Simulation summary

Within DFT (r2SCAN), Ni2CoMo in I-4m2, tetragonal is found to have an average imaginary part of the interband relative permittivity (800–2500 nm) of 48.

Pt5GeSb in P4/mmm, tetragonal was studied in DFT (r2SCAN), where its average imaginary part of the interband relative permittivity (800–2500 nm) equals 26.